DFT results

The neutral Va_{Zn} defect in In2Zn2Mg2Sr (R-3m) (49-atom cell) was studied in r2SCAN meta-GGA, where its mean outward shift of the defect site's first shell of neighbours equals -0.077 Å and its largest shift of a host atom equals 0.089 Å.